First-principles data

## Pb₂GeSSe₂ in I4mm, #107
MACE-MPA-0 (machine-learned potential) results
lowest optical phonon at the zone centre (negative if imaginary): -82.71 cm⁻¹

## Ge₄As₇N in R3, #146, in the unit cell of Si₄As₇N
PET-OMat-S (machine-learned potential) results
lowest optical phonon at the zone centre (negative if imaginary): -34.07 cm⁻¹

## Ru₃NbTaTi in P4mm, #99
MACE-MPA-0 (machine-learned potential) results
lowest optical phonon at the zone centre (negative if imaginary): 61.78 cm⁻¹

## Mg₂SeTe in P4/mmm, #123
r²SCAN results
lowest optical phonon at the zone centre (negative if imaginary): 36.48 cm⁻¹